Calculated properties

- monoclinic YAg2Te3 (C2/m): r²SCAN+rVV10 field gradient Vzz (Y) -2.51 ×10²¹ V/m², field gradient's asymmetry (Y) 0.39
- triclinic CaMg5(CO3)(PO4)3(OH) (P-1): r²SCAN + spin-orbit coupling r2SCAN gap with the coupling 6.02 eV
- rhombohedral CsLi2CeCl6 (R-3): r²SCAN+U magnetisation 0.036 T
- monoclinic W2Ru3Ir3 (Pm): DFT-r2SCAN bulk modulus 362 GPa
- KHg2RhCl8 (P-1): r²SCAN+rVV10 mean Bader basin volume (K) 22.7 Å³, mean Bader basin volume (Hg) 21.2 Å³, mean Bader basin volume (Rh) 12.9 Å³, mean Bader basin volume (Cl) 28.0 Å³
- orthorhombic Sr2YZn4Si4 (Immm): DFT-r2SCAN states at the Fermi level per eV per atom of its element (Sr 4d) 0.48, states at the Fermi level per eV per atom of its element (Y 4d) 1.06, states at the Fermi level per eV per atom of its element (Zn 3d) 0.015, states at the Fermi level per eV per atom of its element (Si 3p) 0.25
- Sc2CO (C2/c): DFT-r2SCAN bulk modulus 175 GPa
- tetragonal CuCo2O4 (copper cobaltite) (I41/amd): r²SCAN+U nearest neighbours (Co–O) 1.90 Å, nearest neighbours (Cu–O) 1.93 Å
- orthorhombic YAgBi2S5 (Cmc21): r²SCAN+rVV10 electrons per atom (filled shells, Ag 4d) 9.8, band centre from the valence band top (filled shells, Ag 4d) -3.54 eV, electrons per atom (filled shells, Y 4d) 1.8, electrons per atom (filled shells, Bi 6s) 1.9, band centre from the valence band top (filled shells, Bi 6s) -10.77 eV, electrons per atom (filled shells, Bi 6p) 2.2
- triclinic NaLi2CoF6 (P1): r²SCAN+U net moment 0.0 μB per atom
- orthorhombic TcBr4 (technetium tetrabromide) (Pbca): r²SCAN+rVV10 electron mass (along a) 6.0 m_e, electron mass (along c) 16 m_e, electron mass (along b) 33 m_e
- Ba2Rh5As4 (Fmmm): DFT-r2SCAN nearest neighbours (Rh–As) 2.47 Å, nearest neighbours (Ba–As) 3.37 Å